DFT results

We ran r2SCAN+rVV10 on a C atom (in C7H20HfN3; bonded to 3 H and C; one of 2 alike) of the adsorbed product of the step O-Hf(NEtMe)3* + MeNH2 → O-Hf(NHMe)(NEtMe)2* + HNEtMe (earlier: Hf(NEtMe)4 binds at O-H and loses NEtMe as HNEtMe) on silanol-terminated SiO2 (α-cristobalite, (101) face) with 4.9 single ≡Si–OH sites per nm² (coverage = 0.61/nm2) (remark: the product may have lower forms) and found that its r(C-H) is 1.09 Å, its C–C bond length is 1.52 Å and its height along the surface normal, measured from the adsorbate-free slab's topmost heavy atom is 1.7 Å.